* Al₃Fe₄Mo (P4/mmm, no. 123): r²SCAN mean Bader charge (Mo) 0.02 e, mean Bader charge (Fe) -1.07 e, mean Bader charge (Al) 1.42 e